Computed values

Formula; Space group; Theory; Surface energy γ [J/m2]
monoclinic Ca2ScTaO6(010) surface; P2_1/c; GGA-PBEsol; 1.32